Si(111), with one H on each top Si atom, etch step (*Si)Si(OH)3 + H2O(g) + H2O(g) → *SiH + H2O(g) + Si(OH)4(g) (H2O breaking the last Si-Si back bond, with a second H2O as the proton's relay; once the site has reacted with 2 H2O), 1.15 nm² cell by HSE06-D3(BJ)//r2SCAN+rVV10 with a ωB97M-V cluster correction (remark: r2SCAN+rVV10 missed its lab check on barriers) -> activation barrier (from an intermediate) 1.41 eV, transition-state energy (relative to the separated reactants) 0.29 eV
α-cristobalite SiO2(101) with 4.9 single Si-OH groups per nm², reaction O-HfCl3* + H2S → O-HfCl2(SH)* + HCl (co-reactant's ligand exchange; following O-H* + HfCl4 → O-HfCl3* + HCl; the grafted Hf is bonded to one O and one OH of the surface), 1.63 nm² supercell by RPBE//r2SCAN+rVV10 (remark: r2SCAN+rVV10 missed its lab check on barriers; a higher saddle may lie on the way; a lower path may exist; the saddle covers only part of the step; the saddle may be that of another motion) -> activation barrier (from the adsorbed state) 1.10 eV, transition-state energy (relative to the separated reactants) 1.07 eV, reverse barrier (from the adsorbed products) 0.20 eV, overall barrier (largest rise from any state to a later one, desorption included) 1.10 eV